Computed values

| compound | space group | functional | result |
|---|---|---|---|
| Hf$_3$Ta$_2$Ga$_3$H | P6$_3$/mcm | PBEsol, at 300 K with vibrations | V(300 K) from PBEsol including phonons 16.11 A^3/atom |
| Ir$_2$GaSi | Fm-3m | DFT (r2SCAN) | total magnetic moment per atom 0.23 μB per atom |